Simulation summary

## m-HfO2, silicon-for-hafnium substitution next to a hydrogen interstitial defect, total spin moment of 1 μB in the 0 charge state and 0 μB in the -1 charge state
HSE06 results
remark: one charge is never the lowest (negative U); such values missed their lab check
relaxation energy (charge 0, from the geometry of charge -1): 2.18 eV
relaxation energy (charge -1, from the geometry of charge 0): 2.72 eV

## wurtzite ZnO in P63mc, zinc vacancy next to a hydrogen interstitial defect, total spin moment of 1 μB in the 0 charge state and 0 μB in the -1 charge state
r2SCAN results
remark: depends on the cell's size; such values missed their lab check
relaxation energy (charge 0, from the geometry of charge -1): 0.24 eV
Huang Rhys factor (charge 0, from the geometry of charge -1): 4.2
effective phonon energy (charge 0, along the 0/-1 configuration coordinate): 25 meV
relaxation energy (charge -1, from the geometry of charge 0): 0.25 eV
Huang Rhys factor (charge -1, from the geometry of charge 0): 4.4
effective phonon energy (charge -1, along the 0/-1 configuration coordinate): 29 meV

## 4H-SiC, gallium-for-silicon substitution next to a vanadium-for-silicon substitution, at the h site of Si and the k site of Si, spin moment 1 μB in charge state -1 and 2 μB in charge state -2
r2SCAN results
remark: the pair isn't bound at some charges; such values missed their lab check
relaxation energy (charge -1, from the geometry of charge -2): 0.34 eV
Huang Rhys factor (charge -1, from the geometry of charge -2): 4.1
effective phonon energy (charge -1, along the -1/-2 configuration coordinate): 74 meV
relaxation energy (charge -2, from the geometry of charge -1): 0.33 eV
Huang Rhys factor (charge -2, from the geometry of charge -1): 4.1
effective phonon energy (charge -2, along the -1/-2 configuration coordinate): 71 meV

## beta-Si3N4 in P63/m, B on Si's site next to Si on N's site, on the N site with 3 Si neighbours at a mean 1.74 Å, net spin 1 μB at charge -1 and 0 μB at charge -2, in a metastable form at charge -1
r2SCAN results
remark: one charge is never the lowest (negative U); the same atoms are lower as another defect; such values missed their lab check
relaxation energy (charge -1, from the geometry of charge -2): 0.92 eV
Huang Rhys factor (charge -1, from the geometry of charge -2): 26
effective phonon energy (charge -1, along the -1/-2 configuration coordinate): 29 meV
relaxation energy (charge -2, from the geometry of charge -1): 0.93 eV
Huang Rhys factor (charge -2, from the geometry of charge -1): 25
effective phonon energy (charge -2, along the -1/-2 configuration coordinate): 31 meV

## theta-Al2O3, hydrogen interstitial defect, total spin moment of 0 μB in the +1 charge state and 1 μB in the 0 charge state
r2SCAN results
remark: one charge is never the lowest (negative U); such values missed their lab check
relaxation energy (charge +1, from the geometry of charge 0): 3.98 eV
Huang Rhys factor (charge +1, from the geometry of charge 0): 30
effective phonon energy (charge +1, along the +1/0 configuration coordinate): 136 meV
effective phonon energy (charge 0, along the +1/0 configuration coordinate): 73 meV

## hexagonal La2O3 in P-3m1, interstitial oxygen, total spin moment of 1 μB in the -1 charge state and 0 μB in the -2 charge state
DD-r2SCAN results
remark: one charge is never the lowest (negative U); such values missed their lab check
relaxation energy (charge -1, from the geometry of charge -2): 1.26 eV
Huang Rhys factor (charge -1, from the geometry of charge -2): 46
effective phonon energy (charge -1, along the -1/-2 configuration coordinate): 23 meV
relaxation energy (charge -2, from the geometry of charge -1): 1.40 eV
Huang Rhys factor (charge -2, from the geometry of charge -1): 50
effective phonon energy (charge -2, along the -1/-2 configuration coordinate): 24 meV

## bromellite (BeO), boron-for-beryllium substitution, net spin moment: 1 μB for charge -2, 0 μB for charge -3, metastable defect configuration for charge -3
r2SCAN results
remark: it has rearranged away from the named sites; one charge is never the lowest (negative U); such values missed their lab check
relaxation energy (charge -2, from the geometry of charge -3): 2.04 eV
Huang Rhys factor (charge -2, from the geometry of charge -3): 32
effective phonon energy (charge -2, along the -2/-3 configuration coordinate): 58 meV
relaxation energy (charge -3, from the geometry of charge -2): 1.86 eV
Huang Rhys factor (charge -3, from the geometry of charge -2): 27
effective phonon energy (charge -3, along the -2/-3 configuration coordinate): 61 meV

## cubic InP in F-43m, molybdenum-for-indium substitution, total spin moment of 2 μB in the +1 charge state and 1 μB in the 0 charge state
r2SCAN results
remark: such values missed their lab check
relaxation energy (charge +1, from the geometry of charge 0): 0.09 eV
Huang Rhys factor (charge +1, from the geometry of charge 0): 4.2
effective phonon energy (charge +1, along the +1/0 configuration coordinate): 17 meV
relaxation energy (charge 0, from the geometry of charge +1): 0.09 eV
Huang Rhys factor (charge 0, from the geometry of charge +1): 4.2
effective phonon energy (charge 0, along the +1/0 configuration coordinate): 17 meV